Crystal; Space group; Theory; Remark; Formation energy [eV/atom]
In6Cu3Co; P3m1, trigonal; BEEF-vdW; doubtful: it includes the strain energy of another functional's geometry; 0.09